According to GW (G0W0 from r2SCAN), In2Ba3O5F2 (space group I4/mmm, tetragonal) has a calculated direct gap Eg^dir of 4.84 eV, a Z_VBM of 0.78, a quasiparticle residue at the bottom of the conduction band of 0.84, a calculated Eg (with SOC) of 3.85 eV and a calculated direct band gap with SOC of 4.80 eV. At the r2SCAN+rVV10 level, SnAuSb2 (space group Cmmm, orthorhombic) shows an unscreened free-electron (Drude) plasma energy of 8.34 eV, a lowest bare plasma energy over all polarisations of 8.10 eV, a first (lowest) plasmon energy of 14.63 eV, a −ε1/ε2 at 633 nm of 2.1, a solar absorptance of an opaque sample of 13 % and a daylight transmittance of a 10 nm film of 17 %. At the r2SCAN+rVV10 level, C13H21Cl2Ir (space group P-1, triclinic) shows an energy above hull (E_hull) of 65 meV/atom, an E_coh per atom of 4.48 eV/atom, a ρ of 2.19 g cm⁻³ and an E_form (SOC) of -0.173 eV/atom. According to r2SCAN, CdReO4Br (space group C2/m) has a hole effective mass along [010] of 1.5 m_0 and a hole effective mass along [100] of 5.8 m_0. According to r2SCAN+rVV10, platinum disulfide (space group R-3m, rhombohedral) has a hole effective mass in the ab plane of 1.1 m_0 and a hole effective mass along [001] of 3.2 m_0. According to r2SCAN, PdRh5Mg2B2 (space group P4/mbm, tetragonal) has a Re(ε) at 633 nm of -6.1 and an ε2 at 633 nm of 24. According to r2SCAN+U+rVV10, MnFr2Br4 (space group P21/m, monoclinic) has an EFG tensor eigenvalue Vzz for Mn of 1.32 ×10²¹ V/m², an EFG asymmetry parameter η at the Mn site of 0.61, a Mn NQCC (absolute value) of 10.5 MHz and a highest pure quadrupole resonance frequency of manganese of 2.97 MHz. At the r2SCAN level, La2CuZn3Al4 (space group P-4m2) shows a width of the energy range where the principal components of Re ε differ in sign of 0.00 eV and an average imaginary part of the interband relative permittivity (800–2500 nm) of 26.